Calculated properties

DFT (PBEsol) gives interstitial Au diffusion in AlAs (path: the lowest for long-range travel, charge +1) (remark: a rival form or path lies close; not checked against measurements) a lowest eigenvalue of the saddle-point elastic dipole tensor relative to the orientation-averaged ground state (positive for lattice expansion) of -2.0 eV, an intermediate principal component of the activation elastic dipole, saddle point minus orientation-averaged ground state (positive if it expands the crystal) of -1.1 eV and a largest eigenvalue of ΔP$_{ij}$ = P$_{ij}$(saddle) − ⟨P$_{ij}$(ground state)⟩ averaged over orientations (positive for lattice expansion) of -1.1 eV.
RPBE ΔSCF on r2SCAN+rVV10 geometries predicts that an F atom (bonded to 3 Ta of the surface) of reacted SiF4 (split into F3Si (on Ta) and F (on Ta)) on pristine Ta(110) (coverage 0.81 per nm²) (remark: its lab check passed, but had no case like this; other products may be lower) has a F 1s binding energy (referenced to the Fermi level, calibrated to one measured line) of 685.33 eV.
DFT-LDA predicts that a rock-salt MgO supercell with 8 of its 16 Mg atoms replaced by Zn (one quasi-random cell, stress-free, space group P1, pseudocubic axes a ≤ b ≤ c) (remark: the same calculation in PBEsol on the r2SCAN+rVV10 structure missed its lab check) has an optical dielectric constant along the a axis of 4.03, an ε$_∞$ along b of 4.02 and a high-frequency dielectric constant along c of 4.02.
HSE06 ΔSCF on r2SCAN geometries predicts that a Ga atom (neighbours O at 1.83, 1.84 and 1.86 Å; H at 1.63 Å; nearest metal Ga at 2.84 Å; 1.63 Å from the defect) at an O vacancy holding one H (charge +1; as H on metal; the missing O was bonded to 2 In and 2 Ga; nearest metals Ga at 1.9 Å, In at 2.1 Å, In at 2.3 Å, Ga at 2.5 Å and Ga at 3.7 Å) in non-crystalline In-Ga oxide of metal composition In:Ga = 1:2 (remark: not checked against measurements; a learned potential made the glass; the structure isn't a minimum in HSE06; without the cell's charged background, about 0.2 eV higher per unit of positive charge) has a Ga 2p XPS binding energy shift vs. the mean over Ga atoms in the defect-free film of 0.28 eV.
rev-vdW-DF2 predicts that a 2-atom Ru cluster on Si(100)-(2×1):Cl with one Cl on each dimer atom (lowest form found, including any reaction with the surface) (remark: the same calculation in r2SCAN+rVV10 missed its lab check; an atom lies within the surface; the lowest form lies wholly beneath the top layer; it reacts with the surface, and a lower structure may well be missing) has an island binding energy per atom with respect to well-separated adatoms (> 0 if bound) of 0.57 eV and an E/atom above the bulk metal of 1.25 eV.
rev-vdW-DF2 predicts that Mg_3/ZnO(10$\bar{1}$0) (wurtzite, bare surface) (lowest form found, unreacted with the surface) (remark: the same calculation in r2SCAN+rVV10 missed its lab check; a larger cell may hold a lower, longer shape; rests on an intact structure that is metastable against reacting with the surface) has an island binding energy per atom with respect to well-separated adatoms (> 0 if bound) of -0.20 eV, a detachment energy of one atom to an isolated adatom of -0.62 eV, an E/atom above the bulk metal of -0.39 eV and an average energy per atom needed to remove all atoms of the cluster from the surface to vacuum as free atoms of 1.76 eV.
r2SCAN meta-GGA predicts that the F-43m ZnSe host with bromine incorporated at 1.56% of the selenium lattice positions (3.4×10²⁰ cm⁻³) (periodic array of neutral dopants, at the undoped r2SCAN lattice, no spin-orbit coupling) (remark: not checked against measurements) has a Fermi energy above the conduction band edge for jellium doping of the pure host to the same electron density of 0.878 eV.
DFT (PBEsol) gives Ni (Fm-3m) (in tension along [111], other stresses relaxed) (remark: past the first instability in PBEsol) a lowest vibrational frequency of a small supercell strained 15% in tension (rigid translations removed, imaginary shown as negative) of -1.39 THz, a lowest vibrational frequency of a small supercell strained 17.5% in tension (rigid translations removed, imaginary shown as negative) of -2.30 THz and a lowest vibrational frequency of a small supercell strained 20% in tension (rigid translations removed, imaginary shown as negative) of -2.88 THz.
HSE06 hybrid DFT predicts that Hf on Ga's site in GaAl3P4 (P-43m) (an ordered alloy) (remark: this method missed its lab check on levels) has a zero-phonon line (ZPL) for hole capture at q = 0 of 1.95 eV, a lattice reorganization energy λ (h⁺ capture, initial q = 0) of 0.11 eV, a peak emission energy E$_{em}$ for hole capture at charge 0 (if radiative) of 1.84 eV and a luminescence band width at 300 K for capture of a hole by the defect with charge 0 of 0.18 eV.
HSE06 hybrid DFT gives a F interstitial complexed with Al substituting for Ga in GaN (charge 0, spin 1/2, about Cs symmetry, nucleus: N with 4 Ga at 1.93 to 1.97 Å, 2.69 Å from the atom with the most spin) (remark: this charge is never the stable one) an isotropic hyperfine parameter A$_{iso}$ of ¹⁴N of 16.0 MHz, a ¹⁴N anisotropic hyperfine constant b (A∥ = a + 2b) of 4.31 MHz, an e²Qq/h (¹⁴N) of 0.32 MHz, an electric field gradient asymmetry parameter of 0.74, an atomic spin population (Voronoi partitioning) of 0.078 electrons and a spin-up minus spin-down s occupation in the atom's PAW sphere of 0.006 electrons.
DFT (PBEsol) gives Cu diffusion along the coincidence interface of Ru(0001) with bcc Ta(110) (matched at 6:5 surface cells, rotated by 19.5°, Ta strained by 0.2% and -1.8%) (remark: the same calculation in r2SCAN missed its lab check; an idealized interface) a substitutional Cu energy relative to the most stable Cu site there of 0.00 eV.
ωB97M-V/SMD//B3LYP-D4 predicts that TS2 for cleavage of the Ge–O bond of the GeO$_2$ model cluster Ge(OH)$_3$-OGe(OH)$_3$ by HF in water (4 further explicit waters, etchant at 1 mol/L, associative path; at this point: Ge-O breaks and H transfer) has a Wiberg bond index of the Ge–O bond to the leaving group of 0.39, an intrinsic atomic orbital (IAO) charge on the Ge center of 1.76 e and an IAO charge on the leaving O of -0.88 e.